Calculated properties

At the TPSS level, S substituting for Br in Cs3Cl2Br (P-3m1) (1 in 4) shows a calculated largest energy gap near the Fermi level of 3.808 eV and a calculated E_gap (HOMO-LUMO) of 0.000 eV. At the LDA level, neutral Sb_P in rhombohedral ordered AlP0.25As0.25Sb0.5 (R3m, no. 160) (32-atom cell, from the pure elements) (remark: doubtful: it includes the strain energy of another functional's geometry) shows an E_f of 0.5 eV. According to r2SCAN, orthorhombic BaCaZnBi2 (Cmc21, no. 36) has a formation energy of -0.9 eV atom⁻¹. At the PBEsol level, monoclinic CdMgZn4O6 (Cm, no. 8) shows a directional harmonic mean hole mass ⟨1/mh*⟩⁻¹ of 0.499 m_e and an energy of mixing ΔE_mix (reference states: CdZn5O6 and CdMg5O6, both in space group Cm) of -0.969 meV/atom. According to r2SCAN, Sn substituting for Ge in MgAu6Ge (P4/mmm) (1 in 4) has a substitution energy E_sub of -0.6 eV. According to HSE06, a (10-10) film of Rb2AgRhCl6 (about 12 Å thick (on the ordered crystal's own axes)) has a calculated minimum direct energy gap of 3.044 eV. At the PBEsol level, a (11-20) thin film of Ti2GaN (about 9 Å thick (on the ordered crystal's own axes), with Zr for the outermost Ti) shows a density of states within about 0.2 eV of the Fermi energy of 0.572 states/eV per atom, a spin polarisation near the Fermi level of 4.46 % and a maximum spin magnetic moment on a single atom of 0.027 Bohr magnetons. At the r2SCAN level, the (010) surface of InAlS2 (Ima2) (9.0 Å film) shows an IP of 5.8 eV. At the AM05 level, Zn_Ge in orthorhombic CoNi5Ge2 (Pbam, no. 55) (1 in 8) (remark: doubtful: it includes the strain energy of another functional's geometry) shows a substitution energy E_sub of 1.0 eV. At the LDA level, neutral S_i in triclinic HfSnPt2S8 (P1, no. 1) (24-atom cell) shows a calculated largest energy gap near the Fermi level of 0.705 eV and a calculated E_gap (HOMO-LUMO) of 0.705 eV. According to PBEsol, the orthorhombic Gd2B3C2 (100) surface (Cmmm, no. 65) (8.5 Å film) has an average nearest-neighbor distance of 1.771 angstrom, a film thickness measured between the outermost atomic centers of 6.808 angstrom and a shortest nearest-neighbor distance of 1.442 angstrom. At the PBEsol level, the hexagonal Y2SnN (10-10) surface (P63/mmc, no. 194) (15.1 Å film) shows a work function Φ of 3.3 eV. At the optB88-vdW level, Co_Zn (site 2 of 3) in zinc silicate-V (1 in 8) shows a substitution energy E_sub of 2.0 eV. At the HISS level, a 2D form of triclinic BaV2F12 (P1, no. 1) (2 layers) shows a calculated minimum direct energy gap of 5.814 eV. At the PET-OMat-S (machine-learned potential) level, trigonal Fe3Co5 (P3m1, no. 156) shows a lowest optical phonon frequency at Γ (imaginary shown as negative) of 54.71 cm^-1. At the HSE06 level, Pb_V in monoclinic K2H2VOF5 (C2/c, no. 15) (1 in 4) shows a substitution energy E_sub of 5.5 eV. According to PBEsol, neutral Vac_Sc in tetragonal ScZrZn2 (P4/mmm, no. 123) (32-atom cell) has a density of states within about 0.4 eV of the Fermi energy of 0.858 states/eV per atom. At the PBEsol level, a neutral Sn-on-Zn antisite (6-fold site) in Zn4SnGeO8 (C2/m) (28-atom cell, from the pure elements) shows an E_f of 2.5 eV. At the PBEsol level, the trigonal Si3CGe2 (11-20) surface (P3m1, no. 156) (3.6 Å film) shows a surface formation energy of 0.6 J/m2. At the MVS level, Dy_Lu in scheelite-type lutetium orthovanadate (I41/a, no. 88) (25% Dy) shows a net magnetic moment of the simulation cell (spin only) of 5 Bohr magnetons and a maximum spin magnetic moment on a single atom of 5.135 Bohr magnetons. According to r2SCAN, Co2PdNi5 (R3m) has a formation energy of 0.1 eV atom⁻¹. At the MS-B86bl level, WRuNi2 (P4/mmm) shows a density of states within about 0.4 eV of the Fermi energy of 0.741 states/eV per atom. According to r2SCAN+rVV10, N_O (next to 1 Ge and 2 Ti) in orthorhombic TiGeO4 (Pmmm, no. 47) (1 in 24) has a net magnetic moment of the simulation cell (spin only) of 1 Bohr magnetons and a maximum spin magnetic moment on a single atom of 0.675 Bohr magnetons. According to HSE06, the tetragonal HfCo4Ge6 (001) surface (I-42m, no. 121) (8.5 Å film) has a calculated band-gap energy of 0.0 eV. At the PBEsol level, Pb_Mg in tetragonal MgTi2Sn (P4/mmm, no. 123) (12.5% Pb) shows a density of states within about 0.4 eV of the Fermi energy of 0.976 states/eV per atom. According to LDA, Al substituting for Si (3-fold site) in Sc3Cu4Si4 (C2/m) (1 in 12) (remark: doubtful: it includes the strain energy of another functional's geometry) has a substitution energy E_sub of 1.1 eV. According to r2SCAN, Y6Rh5Cu (Cmmm) has a formation energy of -0.8 eV atom⁻¹. According to r2SCAN, Ni_Al in tetragonal LiCd2AlSe4 (I-4, no. 82) (1 in 5) has a net magnetic moment of the simulation cell (spin only) of 3 Bohr magnetons and a maximum spin magnetic moment on a single atom of 1.538 Bohr magnetons. According to PBEsol, the θ-CuGa2 (001) surface (17.3 Å film) has a work function Φ of 4.7 eV. At the TASK level, Br substituting for S (site 9 of 9) in Sn4PtS9Se (Cm) (11.1% Br) shows a calculated largest energy gap near the Fermi level of 1.570 eV and a calculated E_gap (HOMO-LUMO) of 0.000 eV. At the SG4 level, the hexagonal RuRh3 (10-10) surface (P63/mmc, no. 194) (9.3 Å film) shows a work function Φ of 5.0 eV. At the HSE06 level, neutral Vac_O (site 1 of 5) in monoclinic AgBiW2O8 (silver bismuth tungstate) (C2/m, no. 12) (24-atom cell, from the pure elements) (remark: doubtful: it includes the strain energy of another functional's geometry) shows an E_f of 4.2 eV.